the fcc Ag/fcc Ir (111) interface (listed from the bottom up, matched at 12:13 surface cells, strained by up to 1.3%, each crystal's close-packed rows turned from the last one's by 16°) was studied in r2SCAN meta-GGA (remark: an idealized interface), where its out-of-plane layer separation Δz across the Ir-on-Ag interface equals 2.41 Å and its shortest Ag–Ir bond length at the Ag(bottom)/Ir(top) interface equals 2.84 Å.
Within optB86b-vdW on r2SCAN geometries, interstitial Cu in Ta4N5 in I4/m (remark: not checked against measurements) is found to have a dissolution energy of Cu, referenced to bulk Cu of 2.40 eV.